First-principles data

| compound | space group | functional | result | measured |
|---|---|---|---|---|
| Bi2Ge3Te6 | R-3m | r²SCAN+rVV10 | density ρ 7.01 g/cm³; E_compound − E_competing phases 43 meV/atom; atomisation energy per atom 3.07 eV per atom | density = 7.111 g/cm³ (trigonal, X-ray density) |
| beta-SnS | Cmcm | r²SCAN+rVV10 | density ρ 5.25 g/cm³; E_compound − E_competing phases 23 meV/atom; atomisation energy per atom 3.77 eV per atom | SnS (Pnma): cohesive energy = 682 kJ/mol, or 3.53 eV per atom (heats of formation); SnS (orthorhombic, Pnma): density = 5.08 g/cm³ |
| MgMnO3 ilmenite | - | r²SCAN+U | density ρ 4.37 g/cm³; E_compound − E_competing phases -5 meV/atom | - |
| K2SnNb3O9 | P3m1 | PBEsol | density ρ 5.32 g/cm³; DOS at the Fermi level 0.17 per eV per atom | - |